When the (010) CuGeO3 surface (P2_1/c) (13.5 Å thin film) is calculated with r2SCAN+D3(BJ), the magnetic moment is 0.20 μB per atom.